Simulation summary

With r2SCAN+rVV10, quasi-harmonic to first order, we obtain for Ta₃Te₂ (I4/mmm, tetragonal) a Grüneisen γ (300 K, r²SCAN) of 0.82.